DFT results

| Compound | Symmetry | System | Method | Remark | Result |
|---|---|---|---|---|---|
| Zn₂SiO₄ in non-crystalline form | - | reaction Zn-O + H2O → Zn-OH + H-O of one molecule with one Zn-O bond, at one representative 1.96 Å Zn–O bond, attacked Zn coordinated by 4 O, leaving O by 1 Si and 2 Zn at 113° and 121° to that bond | rev-vdW-DF2 on r2SCAN+rVV10 geometries | not checked against measurements; a learned potential made the glass; other bonds change too; the search is unsure in glasses with a metal | energy of the molecule beside the bond before it reacts (relative to the free gas and the empty glass) -0.07 eV |
| CuI + SiH₂Cl₂ → CuCl + SiH₂ClI ligand-exchange transition state in the gas phase | - | on the S = 0 spin surface | ωB97X-D3(BJ) | - | Si-I distance (forming bond) 3.32 Å; Si-I Mayer bond order (forming bond) 0.20 |
| clean Mo(110) | - | N atom (in NH; bonded to H, and to 3 Mo of the surface) of the adsorbed product of the step NH2* → NH* + H* (earlier: NH2 is adsorbed alone), areal coverage of 0.89 per square nanometer | PBEsol ΔSCF on r2SCAN+rVV10 geometries | the product may have lower forms | core-level N 1s binding energy (from the Fermi level, calibrated to one measured line) 397.48 eV |
| hexagonal Al₀.₇₅Sc₀.₂₅N (layered, basal planes fixed flat) with 6.25% Ca cation-site occupancy and a compensating N-site vacancy fraction of 2.08% | - | fully relaxed Al₃₃Sc₁₂Ca₃N₄₇ supercell, one special quasi-random structure | r2SCAN+rVV10 | - | mean Bader charge of Al 2.50 e; mean Bader charge of Sc 1.88 e; mean Bader charge of Ca 1.41 e; mean Bader charge of N -2.33 e |
| C₇H₆O₃ in water | - | singlet, protonated at carboxyl O and phenolic O; ligand, in any protonation state: salicylate | B3LYP-D4/C-PCM with no outer waters | - | highest harmonic wavenumber 3703 cm-1 |
| aqueous-phase [La(C₂H₄NO₂)(H₂O)₈]2+ | - | tricapped trigonal prismatic, singlet, ligand bound by 1 carboxyl O; ligand, in any protonation state: glycinate | ωB97M-V/SMD//B3LYP-D4 with no outer waters | - | HOMO energy -9.860 eV; LUMO energy (may be a diffuse state) 0.309 eV; continuum solvation energy -909.1 kJ/mol; dipole moment (about the center of mass) 10.57 D |
| electron-impact polar dissociation of IrS gas to S⁻ + Ir⁺ | - | - | ωB97M-V//ωB97X-D3(BJ) | not checked against measurements; includes a large, rough spin-orbit shift; a ground state's spin is unsure | thermochemical threshold energy at 0 K 10.79 eV |
| tetragonal (P42/nmc) HfO₂ doped with 25 at.% Sn (cation basis) | - | fully relaxed Hf₂₄Sn₈O₆₄ supercell, one special quasi-random structure | LDA | not checked against measurements | mean optical permittivity 5.09 |
| a free-standing (011) film of 8 cation layers cut from polar orthorhombic (Pca21) ZrO2 | - | polar axis c, with 1 × (Cl⁻ added on the positive face and H⁺ added on the negative face) per 38 Å² cell | r2SCAN+rVV10 | not checked against measurements | mean bond length in cation layer 1 (counted from the polarization's positive face) 2.140 Å; mean bond length in cation layer 2 (counted from the polarization's positive face) 2.142 Å; mean bond length in cation layer 3 (counted from the polarization's positive face) 2.151 Å; mean bond length in cation layer 4 (counted from the polarization's positive face) 2.149 Å; mean bond length in cation layer 5 (counted from the polarization's positive face) 2.147 Å; mean bond length in cation layer 6 (counted from the polarization's positive face) 2.146 Å |
| Al3Sc | Pm-3m | free-standing 1.31 nm diameter [111] nanowire, 56 atoms per repeat, as Al42Sc14 | r2SCAN | - | density of states at the Fermi level 0.337 states/(eV atom) |
| Si(100)-(2×1):H with one H per dimer atom | - | reaction Si-H* + Mo(NMe2)4 → Si-NMe2* + MoH(NMe2)3 (Mo(NMe2)4 = tetrakis(dimethylamido)molybdenum), 1.18 nm² periodic slab model | HSE06-D3(BJ)//r2SCAN+rVV10 | r2SCAN+rVV10 missed its lab check on barriers; an electron probably moves on adsorption; from a constrained structure, not a true saddle | activation barrier (from the adsorbed state) 1.23 eV |
| gaseous SbHCl⁺ | - | singlet, cation of: chlorohydridoantimony | ωB97X-D3(BJ) | - | harmonic wavenumber (mode 1 of 3 in ascending order) 462 cm-1; harmonic wavenumber (mode 2 of 3 in ascending order) 696 cm-1; harmonic wavenumber (mode 3 of 3 in ascending order) 2041 cm-1 |
| W on the Si site at the coincidence interface between tetragonal WSi₂(110) and N-terminated TiN(111) | - | substituting for Si 0.2 Å from the interface plane, towards the TiN, one antisite atom per 0.71 nm², matched at 4:9 surface cells, rotated by 0.2°, TiN strained by 1.2% and 0.4% | r2SCAN | not checked against measurements; an idealized interface, with no sites tried inside the TiN | segregation energy from a substitutional site in bulk WSi2 (negative if bound) -3.06 eV |
| aqueous Si–N bond hydrolysis in the silicon nitride model cluster Si(NHSiH₃)₂(OH)-NHSiH₃ with assistance from H₂PO₄⁻ | - | 1 M etchant, 3 more waters treated explicitly, associative channel, distinct from the lowest-lying path found | LC-ωPBE-D3(BJ)/SMD//B3LYP-D4 | this method missed its lab check; ωB97M-V's Si-N barriers are far below those from measured etch rates | Gibbs energy barrier at 25 °C (largest rise from the reactants or any minimum reached first) 70.5 kJ/mol |
| InSe/Al₂Te₃ heterobilayer with polar α-In₂Se₃-type Al₂Te₃ | - | 1×1 on 1×1 cells, the polar layer strained to fit | r2SCAN+rVV10 | not checked against measurements | biaxial strain of the α-In2Se3-type Al2Te3 layer -1.95 %; magnitude of the electrostatic potential step across a lone α-In2Se3-type Al2Te3 layer on this lattice 1.472 V; biaxial strain of the InSe layer 0.00 % |
| wurtzite Zn0.67Mg0.33O with Na on 4.17% of the cation sites and compensating vacancies on 2.08% of the O sites | - | stress-free, one quasi-random Zn30Mg16Na2O47 cell | PBEsol | not checked against measurements | electromechanical coupling kt² 13.9 % |
| low quartz (SiO₂) | - | P_{Si}–Ge_{Si} center, charge 0, spin 1/2, about C1 symmetry, nucleus: O with 1 Si at 1.60 Å and 1 Ge at 1.78 Å, 1.78 Å from the atom with the most spin, the higher in isotropic coupling's size of 2 such | r2SCAN on HSE06 geometries | this charge is never the stable one | quadrupole coupling eQVzz/h of ¹⁷O -6.08 MHz; net spin on the atom (in its Voronoi cell) 0.038 electrons |
| C | Fd-3m | Al on C's site, charge +1, spin 1, about C3v symmetry, nucleus: C with 4 C at 1.54 to 1.56 Å, 2.53 Å from the atom with the most spin, mean of 3 alike | r2SCAN on HSE06 geometries | probably depends on the cell's size; in a test radical the isotropic part was over 25% off the all-electron value | isotropic ¹³C hyperfine coupling a 1.07 MHz; axial ¹³C hyperfine coupling b (A∥ = a + 2b) 0.67 MHz |
| free pair of neutral molybdenum and osmium atoms | - | sign convention: + for a positive Os end, state: lowest found | scalar-relativistic r2SCAN | - | dipole moment (1.4 Å apart) -0.73 D; dipole moment (1.5 Å apart) -0.59 D; dipole moment (1.6 Å apart) -0.50 D; dipole moment (1.8 Å apart) -0.68 D; dipole moment (2 Å apart) -1.22 D |
| ZrNiAl-type LaPtSn | - | r2SCAN-optimized geometry | r2SCAN + Boltzmann transport with a constant relaxation time | this method missed its lab check on Hall coefficients for a constant mean free path; the mean Hall coefficient's sign depends on the scattering that is assumed; so anisotropic that a polycrystal's value can lie far from the mean | ordinary weak-field Hall coefficient at 295 K (negative if electron-like) (field along a) -0.669 ×10⁻¹⁰ m³/C; ordinary weak-field Hall coefficient at 295 K (negative if electron-like) (field along c) 9.78 ×10⁻¹⁰ m³/C; ordinary weak-field Hall coefficient at 295 K (negative if electron-like) (averaged over directions) 2.81 ×10⁻¹⁰ m³/C |
| am-InGaZnO₄ | - | O atom (bonded to 1 In, 1 Ga and 1 Zn at 1.86 to 2.10 Å), non-defective cell, melt-quench realization 1 | HSE06 on r2SCAN geometries | such values missed their lab check; a learned potential made the glass | quadrupole coupling C_Q of ¹⁷O 4.51 MHz |
| O segregated at the Σ3 (111)[11̄0] symmetric tilt grain boundary in fcc Cu | - | one segregated atom for every 0.66 nm² of boundary | PBEsol | only its sign in r2SCAN was checked against measurements | Rice-Wang change in the work of separation per solute atom (negative if embrittling) (solute at its most stable site on either fracture surface) -1.93 eV |
| rock salt-type AlN:In (33.3% of cations) | - | fully relaxed Al₃₂In₁₆N₄₈ supercell, one special quasi-random structure | r2SCAN+rVV10 | - | effective coordination number of Al 5.5; mean bond length of Al 2.061 Å; effective coordination number of In 5.8; mean bond length of In 2.228 Å; effective coordination number of N 5.4; mean bond length of N 2.104 Å |
| the gas-phase ion-pair formation e⁻ + CoMe(CO)2 → Co(CO)2⁺ + CH3⁻ + e⁻ | - | - | ωB97M-V//ωB97X-D3(BJ) | not checked against measurements | thermochemical threshold energy at 0 K 8.56 eV |
| bare GaAs(111)A(2×2) slab | - | reaction SiH4(g) → SiH3* + H* (dissociative adsorption; SiH3 goes to the As atom and H to the Ga atom) at two bonded surface atoms (bare Ga and bare As), 1.66 nm² simulation cell | transition-state theory on rev-vdW-DF2//r2SCAN+rVV10 | r2SCAN+rVV10 missed its lab check on barriers; a higher saddle may lie on the way | log10 of the rate of crossing the barrier in s⁻¹ (from the gas at 1 Torr, per free site, 400 °C) -5.1; log10 of the rate of crossing the barrier in s⁻¹ (from the gas at 1 Torr, per free site, 550 °C) -3.8; log10 of the rate of crossing the barrier in s⁻¹ (from the gas at 1 Torr, per free site, 700 °C) -2.8 |
| Ru(0001), with a quarter layer of O in hcp hollows (2×2) | - | surface Ru atom (bonded to H and 9 Ru, and to C of the adsorbate; 1.2 Å below the adsorbate-free surface's top heavy atom) beside intact adsorbed CH2, coverage 0.99 per nm² | r2SCAN on r2SCAN+rVV10 geometries | - | Bader charge of Ru (ground state) 0.11 e; Bader charge of Ru (with the core hole, counting its charge) -0.20 e |
| SiH2F2 adsorbed on Si-terminated ZrSi2(021) (axes c < a < b) | - | - | optB88-vdW//rev-vdW-DF2 | the same calculation in rev-vdW-DF2 missed its lab check | adsorption energy (negative if bound) -0.36 eV; formation energy (against HF(g), SiH4(g) and H2(g)) -2.94 eV |
| zircon-type HfSiO₄ | - | B_{Si}, charge 0, spin 1/2, about Cs symmetry, nucleus: Hf with 8 O at 2.11 to 2.33 Å, 3.94 Å from the atom with the most spin | DD-PBE0 on HSE06 geometries | the isotropic part lacks core polarization | isotropic ¹⁷⁷Hf hyperfine coupling a -2.72 MHz; axial ¹⁷⁷Hf hyperfine coupling b (A∥ = a + 2b) 0.21 MHz |
| rutile-phase TiO₂ containing 2 Sc in place of Ti and 1 vacant O site per 16 formula units | - | energetically most favorable arrangement found, stress-free (P1), referred to the ideal rutile cell with a ≤ b | PBEsol | the same calculation in r2SCAN+rVV10 missed its lab check; the rutile cell can't hold a distortion that may lower it; the cell is polar, so this may be a frozen ferroelectric's response; undoped rutile TiO2 comes out much too soft | soft-mode frequency along a 117 cm-1; soft-mode frequency along b 117 cm-1; soft-mode frequency along c 41 cm-1; soft-mode share of the ionic permittivity along a 0.11; soft-mode share of the ionic permittivity along b 0.11; soft-mode share of the ionic permittivity along c 0.74 |
| aqueous complexation reaction [Y(H₂O)₈]³⁺ + Cl⁻ = [YCl(H₂O)₇]²⁺ + H₂O | - | - | DLPNO-CCSD(T)/CBS//B3LYP-D4 plus ωB97M-V/SMD solvation with no outer waters | the same calculation in ωB97M-V/SMD missed its lab check; the method's mean absolute error on like measurements is 9.5 log units | log10 of the binding constant at 25 °C 7.2 |
| indium aluminum nitride (InAl7N8) | Cm, no. 8 | substitutional Bi on the Al site, alloy with ordered site occupancy, 2a crystallographic site with 4 adjacent nitrogen atoms, 1.91 Å away on average | DD-RSH-CAM | - | emission width at 300 K (hole capture at charge 0) 0.56 eV |
| Ti adatom on Al-terminated Cmmm Al2Ti(001) | - | lowest-energy bulk-like termination, cell with a < b | RPBE + transition-state theory with r2SCAN vibrations | the same calculation in r2SCAN missed its lab check on pure metals' adatoms; its lowest form is Ti on Al's site plus Al adatom; uses lower magnetic states in which it wasn't relaxed; this ideal face wouldn't be stable in equilibrium | log10 of the defect's own diffusion coefficient in cm²/s at 300 °C (along [100]) -10.7; log10 of the surface mass-transport diffusivity δD in cm³/s at 100 °C (along [100], stoichiometric crystal) -33.3; log10 of the surface mass-transport diffusivity δD in cm³/s at 300 °C (along [100], stoichiometric crystal) -24.9; log10 of the surface mass-transport diffusivity δD in cm³/s at 400 °C (along [100], stoichiometric crystal) -22.6 |